Simulation summary

| compound | space group | case | expt. | theory | remark | surface energy σ [J m-2] |
|---|---|---|---|---|---|---|
| MnPdNiGa(100) | #119 | 7.6 Å thin film | - | GGA-PBEsol | - | 1.90 |
| K₂PdF₃Br(010) | #38 | 19.8 Å thin film | - | GAM | doubtful: it includes the strain energy of another functional's geometry | 0.37 |
| Cu3AsTe4 | Pmn21 | (010) surface, 14.3 Å film | - | HISS | doubtful: it includes the strain energy of another functional's geometry | 0.40 |
| Pt3Zn2 | R-3m | (10-11) surface, 7.3 Å film | - | GGA-PBEsol | - | 1.89 |
| LiNbO₂(112̄0) | #160 | 10.1 Å thin film | - | r²SCAN+D3(BJ) | - | 2.82 |
| PtNi₂Cu₃(0001) | #166 | 18.8 Å thin film | - | r²SCAN | - | 1.51 |
| Sc₂Te₃(010) | #11 | 4.1 Å thin film | - | GGA-PBEsol | - | 0.47 |
| ScAuSn(101̄0) | #186 | 7.8 Å thin film | - | r²SCAN | - | 1.40 |
| CrB-type ScGa(100) | - | 7.9 Å thin film | - | HISS | doubtful: it includes the strain energy of another functional's geometry | 1.68 |
| Ga₂Al₃As₅(010) | #8 | 8.0 Å thin film | - | HSE | - | 0.75 |
| Bi₂S₃(0001) | #167 | 6.2 Å thin film | - | HSE12 | doubtful: it includes the strain energy of another functional's geometry | 0.31 |
| ZrTi₂Nb₆(110) | #12 | 8.3 Å thin film | - | HSE | doubtful: it includes the strain energy of another functional's geometry | 2.25 |
| Pd₆AuIn₈(0001) | #148 | 11.0 Å thin film | - | HSE | doubtful: it includes the strain energy of another functional's geometry | 0.90 |
| Ru3Rh2CoAl6 | Immm | (001) surface, 12.5 Å film | - | r²SCAN+rVV10 | - | 2.67 |
| CsAgBr₂(001) | #129 | 10.1 Å thin film | - | GGA-PBEsol | - | 0.07 |
| CsLiPbSe₂(110) | #12 | 8.6 Å thin film | - | GGA-PBEsol | - | 0.25 |
| MnP-type WP | Pnma | (010) surface, 8.1 Å film | - | r²SCAN+SOC | doubtful: it includes the strain energy of another functional's geometry | 2.15 |
| α-cristobalite SiO2 | P41212 | (101) surface, 4.1 Å film | SiO2 (amorphous): mean surface energy = 0.27 J/m² (surface enthalpy) | non-SCC DFTB (tight binding) | - | 0.67 |
| In₃BiSe(100) | #11 | 19.5 Å thin film | - | GGA-PBEsol | - | 0.48 |
| Cu₃Sn(0001) | #194 | 8.5 Å thin film | - | GGA-PBEsol | - | 1.11 |
| Pt₃AuZn₄(110) | #123 | 8.1 Å thin film | - | SevenNet-l3i5 (machine-learned potential) | - | 1.42 |
| SrCuGe | P213 | (001) surface, 12.9 Å film | - | mBEEF | doubtful: it includes the strain energy of another functional's geometry | 0.79 |
| Pd₄Au₃Sn₂(010) | #12 | 6.2 Å thin film | - | r²SCAN | - | 1.11 |
| Nb₃CrAl₂C₂(112̄0) | #156 | 4.6 Å thin film | - | PET-OMat-S (machine-learned potential) | - | 2.40 |
| VW | P4/nmm | (110) surface, 8.7 Å film | - | r²SCAN+SOC | doubtful: it includes the strain energy of another functional's geometry | 3.12 |
| Sr₂Ca₆Ir(111) | #225 | 19.5 Å thin film | - | r²SCAN | - | 0.39 |
| Sr₆Pt₂Au(101̄0) | #162 | 12.9 Å thin film | - | HSE | doubtful: it includes the strain energy of another functional's geometry | 0.61 |
| NaCeSe₂(112̄0) | #166 | 12.7 Å thin film | - | MACE-MPA-0+D3(BJ) (machine-learned potential) | - | 0.89 |
| HfPdSb(010) | #62 | 4.4 Å thin film | - | BLYP | doubtful: it includes the strain energy of another functional's geometry | 0.28 |
| V₂S₃(112̄0) | #167 | 5.6 Å thin film | - | MACE-MPA-0 (machine-learned potential) | - | 0.66 |
| Rh₃Sn(111) | #221 | 9.0 Å thin film | - | HSE | doubtful: it includes the strain energy of another functional's geometry | 1.43 |
| CeCu₂Si₂(100) | #139 | 4.0 Å thin film | - | HSE | doubtful: it includes the strain energy of another functional's geometry | 1.74 |